Task: estimate the DFT (PBE) result for a two-dimensional structure of TiSeTe.
Answer: calculated band gap 0.15 eV